Computed values

crystal & space group & case & theory & strain energy per atom [meV per atom] & average in-plane normal stress (+ tensile, − compressive) [GPa] \\
\hline
hexagonal diamond Si & P63/mmc & -1.5% biaxial strain in the (10-10) plane & DFT-r2SCAN & 6.659 & -3.610 \\